DFT results

Within DFT-PBEsol, Pt$_{2}$AuCu$_{2}$ in C2/m is found to have a transverse speed of sound in a polycrystal of 1.708 km/s and an elastic Debye temperature of 238.0 K.

Within DFT-PBEsol, Sc3In3GaN7 in R3m (-1% biaxial strain in the (0001) plane) is found to have a computed smallest direct gap of 0.837 eV.

Within DFT-HSE06, Fr$_{2}$Mn$_{2}$BrCl$_{5}$ in Amm2 (remark: not the ground state) is found to have a density of 4.225 g/cm³, a mean distance to the nearest neighbour of 2.807 Å, a lattice constant a of 6.383 Å, a lattice constant b of 7.609 Å, a lattice constant c of 13.16 Å and a mean distance from Cl to its 2 nearest neighbours of 2.545 Å.

Zr$_{2}$Te$_{3}$SeCl$_{4}$ in Cm (applied [100]–[010] shear of +4.5%) was studied in DFT-HSE06, where its lowest optical phonon at the zone centre (negative if imaginary) equals 52.79 cm⁻¹.

ScPt$_{2}$Ga in P4/mmm was studied in PET-OMAD-S (machine-learned potential), where its volume equals 16 Å³ per atom.

Within DFT-r2SCAN, IrRhZnAl in F$\bar{4}$3m (-0.8% (110) biaxial strain) is found to have a volume of 13 Å³ per atom.

Within DFT-r2SCAN, NiAs-type ScTe in P63/mmc (-2% biaxial strain in the (11-20) plane) is found to have a density of states within about 0.2 eV of the Fermi level of 0.759 states/eV per atom, an energy relative to the unstrained cell of 7.785 meV/atom and a mean in-plane stress, positive in tension of -2.320 GPa.

Within DFT-PBEsol, Fr$_{4}$K$_{2}$I$_{5}$Br in C2/m is found to have a volume of 52 Å³ per atom.

Within MACE-MPA-0 (machine-learned potential), Hf3Ru2Au in P4/mmm (remark: without LO-TO splitting) is found to have a highest zone-center phonon frequency of 169 cm⁻¹.

AgTlSSe in I212121 was studied in DFT (LDA), where its volume equals 26 Å³ per atom.

Within DFT (LDA), TiRuAs in P$\bar{6}$2m is found to have a density of states within about 0.2 eV of the Fermi level of 0.785 states/eV per atom.

Within rVV10, ordered HfSe$_{1.75}$S$_{0.25}$ in Cm (remark: doubtful) is found to have a mean electron effective mass of 0.51 electron masses.

SnPbSi2O8 in Cmmm was studied in r2SCAN+rVV10, where its mean electron effective mass equals 0.26 electron masses.

CsRbTe in P4/nmm was studied in r2SCAN+D3(BJ), where its mean electron effective mass equals 0.33 electron masses.

Within DFT-r2SCAN, HfSn$_{3}$O$_{8}$ in C222 (remark: without LO-TO splitting) is found to have a highest zone-center phonon frequency of 781 cm⁻¹.

Within DFT (LDA), B$_{2}$AsSb in R3m (uniaxial strain ε = +3% along [1$\bar{1}$00]) is found to have a volume of 16 Å³ per atom.

IrSnTe$_{4}$ in C2/m (uniaxial strain ε = +4.5% along [001]) was studied in DFT-HSE06, where its volume equals 28 Å³ per atom.

CdMnSe2 in Pmm2 was studied in DFT-PBEsol (remark: not the ground state), where its net magnetic moment equals 1.2 μB per atom.

BeHgGeTe$_{4}$ in I$\bar{4}$ was studied in HISS, where its computed band gap equals 1.1 eV.

Ca$_{3}$PdAs$_{4}$ in Immm was studied in BEEF-vdW (remark: doubtful), where its density of states within about 0.2 eV of the Fermi level equals 0.312 states/eV per atom.

CsBi$_{2}$F$_{7}$ in Cmmm (at a pressure of 5 GPa) was studied in DFT-r2SCAN, where its longest distance from Bi to its first shell of neighbours equals 2.316 Å and its change in volume equals -7.817 %.

Within DFT-HSE06, TaWN in P4/nmm (remark: without LO-TO splitting) is found to have a highest zone-center phonon frequency of 626 cm⁻¹.

AlB4N5 in Imm2 (+1% biaxial strain in the (001) plane) was studied in HSEsol, where its computed band gap equals 4.5 eV.

Within PBE0, Cu2CdSiSSe3 in Cm (+0.8% uniaxial strain along [100]) is found to have a volume of 22 Å³ per atom.

Within DFT-r2SCAN, LiInMn$_{2}$Sn$_{2}$ in Imma (remark: doubtful: two programs disagree under PBEsol) is found to have a lattice constant b of 6.226 Å.

In$_{3}$Ga$_{2}$P$_{2}$Bi$_{3}$ in C2 was studied in DFT-PBEsol, where its volume equals 30 Å³ per atom.

Ca$_{2}$ScTaO$_{6}$ in P4/mmm was studied in DFT-PBEsol (remark: doubtful), where its hole mass (harmonic mean over directions) equals 0.756 m_e.

In experiments on unstrained Nb2O5 (phase not stated), the band gap is 3.4 eV (approximate). Within DD-r2SCANH, Nb$_{2}$O$_{5}$ in C2/m (uniaxial strain ε = +0.8% along [100]) is found to have a computed band gap of 5.1 eV.

Within DFT-PBEsol, CsRbIn2O4 in I-4 is found to have a static dielectric constant of 11.

Within DFT-HSE06, Al$_{4}$P$_{2}$AsSb in P3m1 (using the Ga$_{4}$P$_{2}$AsSb cell parameters) is found to have a computed smallest direct gap of 1.165 eV.

Within N12, Al4BAs3Bi2 in R3m (on the lattice of Al4BAs3Sb2) is found to have a density of states within about 0.2 eV of the Fermi level of 0.070 states/eV per atom.

Within rVV10, CuAlTe2 in Pm (at 2 GPa) (remark: without LO-TO splitting) is found to have a highest zone-center phonon frequency of 331 cm⁻¹.